Crystal	Functional	Minimum adsorbate–surface P–Co distance [angstrom]	Longest intra-adsorbate P-H bond length [angstrom]
PH3 adsorbed on the Co/Si-terminated CoSi2(110) surface	rev-vdW-DF2	2.19	1.43